| formula | symmetry | theory | volume [Å³/atom] |
|---|---|---|---|
| MoW$_2$Nb$_2$C$_5$ | No. 156 | r2SCAN meta-GGA | 10.8 |